Calculated properties

* Sc0.75Co0.25Pt3 (Pm-3m, cubic), configurationally random alloy: r2SCAN meta-GGA mixing enthalpy 20.3 meV per atom, symmetric Margules parameter W 0.432 eV per shared site, net magnetic spin moment μ_spin 0.21 Bohr magnetons per atom, mass per unit volume 17.02 g cm⁻³, excess volume relative to Vegard's law 0.2 %